Computed values

At the r2SCAN+D3(BJ) level, Zr substituting for Ca in BaCaZnIn [F-43m] (1 in 8) (remark: doubtful) shows a substitution energy of 1.1 eV.
According to PBEsol, Cd at the Zn position (next to 5 Ir, 1 Sr and 4 Zn) in SrIr5Zn7 [C2] (1 in every 14 substituted) has a substitution energy of 0.5 eV.
At the r²SCAN level, Ti at the Al position (site 2 of 2) in ordered In0.75Al0.25As [Cm] (1 in every 6 substituted) shows a substitution energy of 0.5 eV.
According to WC, Na substituting for Ca in CaAl2O4 [P21/m] (1 in 4) (remark: doubtful: it includes the strain energy of another functional's geometry) has a substitution energy of 4.9 eV.
At the rMS-RPBEl level, Ag at the Pt position (next to 3 Al and 6 Hf) in HfPtAl [P-62m] (1 in every 9 substituted) (remark: doubtful: it includes the strain energy of another functional's geometry) shows a substitution energy of 2.5 eV.
At the r²SCAN level, Zr at the W position (site 2 of 3) in W3MoCrN5 [P3m1] (1 in every 12 substituted) (remark: doubtful) shows a substitution energy of -3.8 eV.
According to HSE06, Ga substituting for In in Ag2InBSe4 [I-4] (1 in 4) has a substitution energy of -0.1 eV.
At the r2SCAN+SOC level, Ca at the Ba position in BaNb4O6 [P4/mmm] (1 in every 4 substituted) (remark: doubtful: it includes the strain energy of another functional's geometry) shows a substitution energy of 1.0 eV.
According to r²SCAN, Nb at the Si position in Ta2Si [I4/mcm] (1 in every 8 substituted) has a substitution energy of 4.1 eV.
According to r2SCAN+D3(BJ)-ATM, Se substituting for As (site 1 of 2) in Al3PAs2 [P63mc] (1 in 16) (remark: doubtful) has a substitution energy of 0.7 eV.
According to r²SCAN, Pd at the Ru position in Ta2RuCo5 [Cmmm] (1 in every 4 substituted) has a substitution energy of -0.1 eV.
According to HSE06, Cd substituting for Zn in BaPtZn [P63/mmc] (1 in 12) has a substitution energy of 0.3 eV.